DFT-LDA run on (010)-oriented Zn₂HfSnO₆ surface in P2₁/c, thickness t = 5.4 Å finished: ionization potential (IP) = 6.4 eV